Formula	Symmetry	Method	Result
Ga8 Ir3 Tm3	No. 71	DFT (r2SCAN)	resistivity times mean free path along worst axis 35.1 ×10⁻¹⁶ Ω m²
Ni2 Sn3 Y2	No. 63	DFT (r2SCAN)	resistivity times mean free path along worst axis 33.6 ×10⁻¹⁶ Ω m²
C1 Ru2 Y2 Zn2	No. 12	DFT (r2SCAN)	resistivity times mean free path along worst axis 26.6 ×10⁻¹⁶ Ω m²
Ge1 Ir1 La1 Si2	No. 107	DFT (r2SCAN)	resistivity times mean free path along worst axis 24.7 ×10⁻¹⁶ Ω m²
Pd1 Pt2 Y1	No. 123	DFT (r2SCAN)	resistivity times mean free path along worst axis 15.0 ×10⁻¹⁶ Ω m²
Sr3 Y1 Zn4	No. 123	DFT (r2SCAN)	resistivity times mean free path along worst axis 61.4 ×10⁻¹⁶ Ω m²
Au3 Pd4 Pt1	No. 139	DFT (r2SCAN)	resistivity times mean free path along worst axis 12.4 ×10⁻¹⁶ Ω m²; spin polarisation of current 20 %
Au4 Cu1 Ga3 Y2	No. 115	DFT (r2SCAN)	resistivity times mean free path along worst axis 25.4 ×10⁻¹⁶ Ω m²
C1 La4 Pd1	No. 15	DFT (r2SCAN)	resistivity times mean free path along worst axis 39.0 ×10⁻¹⁶ Ω m²; spin polarisation of current 13 %
Sc4 Se8 Y3	No. 12	DFT (r2SCAN)	resistivity times mean free path along worst axis 19.4 ×10⁻¹⁶ Ω m²
La1 Mg4 Pd1	No. 51	DFT (r2SCAN)	resistivity times mean free path along worst axis 23.8 ×10⁻¹⁶ Ω m²
In1 Sc2 Zn1	No. 123	DFT (r2SCAN)	resistivity times mean free path along worst axis 19.5 ×10⁻¹⁶ Ω m²
BaNi2In	R-3m	DFT (r2SCAN)	resistivity times mean free path along worst axis 59.0 ×10⁻¹⁶ Ω m²
BiZn2IrO8	Cmmm	DFT (r2SCAN)	resistivity times mean free path along worst axis 164 ×10⁻¹⁶ Ω m²
Hf1 Te4 V1	No. 10	r²SCAN+rVV10	resistivity times mean free path along worst axis 126 ×10⁻¹⁶ Ω m²; spin polarisation of current -49 %
Cr1 Pt9 V2	No. 123	DFT (r2SCAN)	resistivity times mean free path along worst axis 16.6 ×10⁻¹⁶ Ω m²; spin polarisation of current 17 %